r2SCAN with HSE06 band edges gives a V_H center in K₃ErSi₃O₈(OH)₂ (No. 62) (under the most favorable growth conditions for the defect) (remark: further charges may be stable) an E_form (EF at midgap) of 0.38 eV.
r2SCAN with HSE06 band edges predicts that an Oᵢ center in scheelite-type lanthanum arsenate (under the most favorable growth conditions for the defect) has an E_form (EF at midgap) of 2.71 eV.
r2SCAN+rVV10 with HSE06 band edges predicts that I on Te's site in alpha-As2Te3 (C2/m) (site 4i at 0.28 0 0.34, in the growth that favours it most) (remark: further charges may be stable) has an E_form (EF at midgap) of 1.29 eV.
r2SCAN with HSE06 band edges predicts that Hf vacancy in Hf2RhIrAs2 (Pm) (site 1a at 0 0 0, in the growth that favours it most) has an E_form (EF at midgap) of 2.43 eV.
r2SCAN+rVV10 with HSE06 band edges gives Li on Zn's site in ZnAs2O4 (P21/c) (in the growth that favours it most) (remark: further charges may be stable) an E_form (EF at midgap) of 0.39 eV.
r2SCAN with HSE06 band edges gives Cl on O's site in Hf3ZrO8 (P-1) (site 2i at 0.43 0.35 0.83, in the growth that favours it most) (remark: further charges may be stable) an E_form (EF at midgap) of 1.12 eV.
r2SCAN with HSE06 band edges gives a V_Cl center in BaCl₂·H₂O (No. 62) (4c site (0.4, 0.25, 0.38), most favorable growth conditions for this defect) an E_form (EF at midgap) of 1.19 eV.
r2SCAN with HSE06 band edges gives F on O's site in Bi12TiO20 (I23) (site 8c at 0.19 0.19 0.19, in the growth that favours it most) an E_form (EF at midgap) of -0.13 eV.
r2SCAN+rVV10 with HSE06 band edges predicts that a Ba_Rb center in Rb₂Mg₅As₄ (No. 63) (under the most favorable growth conditions for the defect) has an E_form (EF at midgap) of 0.13 eV.
r2SCAN with HSE06 band edges gives a Hᵢ center in InGa₂N₃ (No. 36) (under the most favorable growth conditions for the defect) an E_form (EF at midgap) of 1.05 eV.
r2SCAN+rVV10 with HSE06 band edges predicts that a V_Ag center in C₆H₄Ag₂N₂O₅ (No. 14) (Wyckoff position 4e at (0.02, 0.11, 0.47), chemical potentials fixed by the host's decomposition products) (remark: further charges may be stable) has an E_form (EF at midgap) of 0.60 eV.
r2SCAN with HSE06 band edges predicts that O vacancy in Ti3SnO8 (Immm) (site 4i at 0 0 0.31, in the growth that favours it most) (remark: further charges may be stable; By its imaginary polar vibration the perfect crystal would distort at 0 K, and these numbers are for the undistorted form) has an E_form (EF at midgap) of -0.55 eV.
r2SCAN with HSE06 band edges predicts that a v_O center in wakefieldite (yttrium orthovanadate) (under the most favorable growth conditions for the defect) (remark: further charges may be stable) has an E_form (EF at midgap) of 0.43 eV.
r2SCAN with HSE06 band edges gives a Li_Zn center in ordered Mg₀.₈Zn₀.₂O (No. 12) (under the most favorable growth conditions for the defect) (remark: further charges may be stable) an E_form (EF at midgap) of -0.77 eV.
r2SCAN with HSE06 band edges gives a Mg_Cu center in SrCu₂O₂ (No. 141) (under the most favorable growth conditions for the defect) (remark: further charges may be stable) an E_form (EF at midgap) of 2.48 eV.
r2SCAN with HSE06 band edges gives a V_Ba center in Ba₂LaBiO₆ (No. 12) (under the most favorable growth conditions for the defect) an E_form (EF at midgap) of 2.38 eV.
r2SCAN with HSE06 band edges predicts that a V_Ca center in Ca₂BiGaO₆ (No. 14) (μi fixed by the host's decomposition phases) has an E_form (EF at midgap) of 2.99 eV.
r2SCAN+rVV10 with HSE06 band edges gives Tb on Au's site in K3Au3Sb2 (R-3m) (in the growth that favours it most) an E_form (EF at midgap) of 2.41 eV.
r2SCAN with HSE06 band edges gives N on Sn's site in half-Heusler HfNiSn (F-43m) (in the growth that favours it most) (remark: further charges may be stable) an E_form (EF at midgap) of 5.71 eV.
r2SCAN with HSE06 band edges gives a Zr_Sm center in Sm(SeO₃)Cl (No. 62) (μi fixed by the host's decomposition phases) (remark: further charges may be stable) an E_form (EF at midgap) of 1.84 eV.
r2SCAN+rVV10 with HSE06 band edges gives a Zr_Hf center in hafnium disulfide (HfS₂) (No. 166) (under the most favorable growth conditions for the defect) an E_form (EF at midgap) of 0.07 eV.
r2SCAN with HSE06 band edges predicts that a Hᵢ center in RhSnS (No. 14) (under the most favorable growth conditions for the defect) has an E_form (EF at midgap) of 1.25 eV.
r2SCAN with HSE06 band edges gives an Oᵢ center in ordered Mg₀.₅Cd₀.₅O (No. 8) (under the most favorable growth conditions for the defect) an E_form (EF at midgap) of 2.40 eV.
r2SCAN+rVV10 with HSE06 band edges predicts that Sn on Bi's site in Bi2Se3 (C2/m) (site 4i at 0.02 0 0.29, in the growth that favours it most) (remark: further charges may be stable) has an E_form (EF at midgap) of 1.03 eV.